According to r2SCAN, Ba2 Mg3 Sn4 in C2/m has a volume of 31 Å³/atom.